First-principles data

Task: estimate the HSE result for Cu2AlGaSe2Te2 (C2, monoclinic).
Answer: average distance d_avg from Al to the 4 nearest atoms 2.518 Å and average distance d_avg from Ga to the 4 nearest atoms 2.536 Å

Q: What does r²SCAN give for InAlPSb (Cm, monoclinic)?
A: The average distance d_avg from Al to the 4 nearest atoms is 2.565 Å.

Q: What does r²SCAN give for Al4SnO8 (C2/m, monoclinic)?
A: The average distance d_avg from Al to the 4 nearest atoms is 1.832 Å.

Task: estimate the HSE result for GaAl2BP4 (Pm, monoclinic).
Answer: average distance d_avg from Al to the 4 nearest atoms 2.353 Å

Task: estimate the r²SCAN result for InAl3AsSb3 (Pm, monoclinic).
Answer: average distance d_avg from Al to the 4 nearest atoms 2.638 Å